Calculated properties

W4MoC5 (tungsten molybdenum carbide) (space group Cm, #8), at 20 GPa by DFT-PBEsol → volume 9.8 Å³ per atom
KI (potassium iodide) (space group P63/mmc, #194), at 3 GPa by DFT-PBE → ε_s 4.6; vs lab value: KI (NaCl structure, Fm-3m) at ambient pressure: static permittivity 4.94
K3SbTe4 (space group R3c) by PBEsol+D3(BJ) (remark: doubtful: it includes the strain energy of another functional's geometry) → formation energy from the elements -0.55 eV atom⁻¹
PbSb2O6-type CaSb2O6 (space group P-31m) by HSE06@PBE → calculated bandgap energy 4.64 eV; vs lab value: band gap 3.6 eV (layered structure)
AgAl intermetallic (space group P-6m2, #187), +2% biaxial strain in the (0001) plane, other dimensions held by EAM (force field) (remark: doubtful: it relaxed to a cell whose proportions differ from the given one's by over 8%) → energy relative to the unstrained structure 9.762 meV/atom, mean in-plane normal stress in the tension-positive convention 4.227 GPa
CoNiGeSi (space group P21, #4), -1% biaxial strain in the (001) plane by rev-vdW-DF2 → DOS near E_F (about ±0.2 eV) 0.451 states/eV per atom
Si4C3Ge (space group Amm2, #38), +2% uniaxial strain along [001] by DFT-PBEsol → volume 12.7 Å³ per atom
Pb2TiSnO6 (space group Amm2), +1.2% shear strain between [010] and [001] by TPSS (remark: doubtful: the cells may differ in a second way, such as a distortion that only some of them made, so their differences needn't come from the stated change) → conduction-band effective mass 0.35 m_e
Mg14CuCoO16 (magnesium copper cobalt oxide) (space group P4/mmm, #123), -3% biaxial strain in the (001) plane by DFT-PBE → largest single-site spin moment (m_max) 0.609 μ_B
LaCd3 intermetallic (space group Fm-3m, #225), at 3 GPa by DFT (LDA) → volume 22.3 Å³ per atom
BaCaRu2O6 (space group Imm2) by DFT (LDA) → formation energy from the elements -2.11 eV atom⁻¹
CdMnTe2 (cadmium manganese telluride) (space group Pmn21, #31) by DFT-PBE (remark: not the ground state) → a 4.585 Å, b 7.866 Å, unit cell dimension c 7.487 Å, ρ_calc 5.197 g/cm3, mean nearest-neighbour distance 2.762 Å, minimum distance from Cd to any other atom 2.848 Å
WTe2 (tungsten telluride), 2D sheet by DFT-PBE (remark: without LO-TO splitting) → ω_max(Γ) 240 1/cm
Ir3Rh intermetallic (space group C2/m, #12), +1.12% shear strain between [100] and [010] by MACE-MPA-0 (machine-learned potential) → energy relative to the unstrained structure 1.031 meV/atom, shearing stress 2.064 GPa
InAgP2O6 (space group C2, #5) by DFT-r2SCAN (remark: doubtful: it includes the strain energy of another functional's geometry) → formation energy from the elements -1.71 eV atom⁻¹
HfWO5 (space group Pmn21), +2% biaxial strain in the (100) plane by DFT-r2SCAN → longest Hf bond length in the first coordination shell 2.127 Å, strain perpendicular to the (100) plane -1.240 %